1. monoclinic hafnium oxide, Mg<sub>Hf</sub>-W<sub>Hf</sub> associate, charge -2, spin 1, about C1 symmetry, nucleus: Hf with 7 O at 2.04 to 2.24 Å, 3.42 Å from the atom with the most spin: DD-PBE0 on HSE06 geometries net spin on the atom (in its Voronoi cell) 0.003 electrons